DFT results

- amorphous InGaZnO_x (In/Ga/Zn molar ratio 4/2/3), hydroxyl's O at interstitial H (charge +1): LAK with a full core hole on r2SCAN geometries (remark: such values missed their lab check; a learned potential made the glass; some sites aren't minima in HSE06; some sites include a lasting rearrangement of the glass) scatter (1σ) of the shift of the centroid of the O K-edge absorption (over 24 sites) 0.23 eV, shift of the centroid of the O K-edge absorption (relative to the same atom without the defect, mean over the 6 sites where it's bonded to 2 In and 1 Zn) 1.02 eV, shift of the centroid of the O K-edge absorption (relative to the same atom without the defect, mean over the 4 sites where it's bonded to 3 In) 0.92 eV